DFT results

Formula	Symmetry	Theory	Remark	Formation energy [eV/atom]
Ca2Pb4Te3Se3	#47	r2SCAN	-	-1.05
RaPdO2	#63	r2SCAN	-	-1.72
CuGa2AsTe2	#119	MS0	doubtful: it includes the strain energy of another functional's geometry	-0.29
Hf3Mn2Ir	P4/mmm	MACE-MPA-0 (machine-learned potential)	-	-0.48
LaFe2Si	#166	r2SCAN	-	-0.24
NbMnFeAl	#216	r2SCAN	doubtful: it includes the strain energy of another functional's geometry	-0.09
Pd2AgZn	#123	PBEsol	-	-0.35
MgHfAs2	#160	r2SCAN	-	-0.87
Ir10CoAu	C2/m	WC	doubtful: it includes the strain energy of another functional's geometry	0.16
BaSrPt2Te2	#44	r2SCAN+rVV10	-	-1.25
Ba2SrAlO	#123	HSE06	-	-1.11
K5RbBr6	#8	LDA	-	-2.08
Hf3SnO8	#3	PBEsol	-	-3.17
ScHfN2	#166	HSE06	doubtful: it includes the strain energy of another functional's geometry	-2.00
Sr2Au3Ag	#8	PBEsol	-	-0.60
Rb2CdF4	#139	PBEsol	-	-2.51
Pt2Cu	R-3m	PET-OMAD-S (machine-learned potential)	-	-0.10
Ag2SbTe2Se	Cmc21	LDA	doubtful: it includes the strain energy of another functional's geometry	0.05
Pd6MgIn	#65	PBEsol	-	-0.45
SrMgPd2	#166	r2SCAN+rVV10	doubtful: it includes the strain energy of another functional's geometry	-0.57
NaLi2Rh3S6	#148	HSE06	-	-1.00
LaTlSSe	#160	HSE06	-	-1.65
LaCuIn3	#107	PBEsol	-	-0.42
Sc3CoIn2	P4/mmm	r2SCAN+rVV10	-	-0.54
Y2Cu2O2SeS	Imma	HSE06	-	-2.19
PtTe5	#10	r2SCAN	-	-0.17
CaZnS2	Pmmn	MACE-MPA-0 (machine-learned potential)	-	-1.28
ScIn2GaAl3N7	#8	r2SCAN	-	-1.05
Cu2HfSe3	P21/m	rev-vdW-DF2	-	-0.70
Rh5CuAl6	#71	PBEsol	-	-0.93
FrPbSb	#12	PET-MAD-S 1.6 (machine-learned potential)	-	-0.44
Mo2As2P	#44	PET-MAD-S 1.6 (machine-learned potential)	-	-0.34